Calculations on LiBeAs (P4/nmm, no. 129) with rev-vdW-DF2 yield a ΔHf of -0.5 eV/atom.